Calculated properties

formula  symmetry  functional  result
Na4Rh3VS8  R-3m  r²SCAN  electron mass (in the ab plane) 3.1 m_e; electron mass (along c) 6.0 m_e
TaVRh  Amm2  r²SCAN  mean interband ε2 from 800 to 2500 nm 59
Sc6NiGe2  P-62m  r²SCAN  energy of formation -0.61 eV per atom
BaAgIn2Ga  I4mm  r²SCAN  colour CIELAB (L*) 80; colour CIELAB (a*) 3; colour CIELAB (b*) 0.00; colour CIELAB (C*) 3
La6CoZnIn2  R-3  r²SCAN  largest spin moment within a sphere 1.60 μB
Ti(HPO3)2  P-3  r2SCAN+U+rVV10  quadrupole coupling size (H) 0.116 MHz; highest NQR line (H) 0.087 MHz; field gradient Vzz (P) -3.53 ×10²¹ V/m²; field gradient's asymmetry (P) 0.00; field gradient Vzz (O) 8.94 ×10²¹ V/m²; field gradient's asymmetry (O) 0.10
La2AgAu  Pmc21  r²SCAN  field gradient Vzz (Ag) -6.73 ×10²¹ V/m²; field gradient's asymmetry (Ag) 0.61
Ti6CBi  R-3m  r²SCAN  interband ε2 (0.5 eV) 36; interband ε2 (0.75 eV) 29; interband ε2 (1 eV) 26; interband ε2 (1.25 eV) 31; interband ε2 (1.5 eV) 28; interband ε2 (2 eV) 31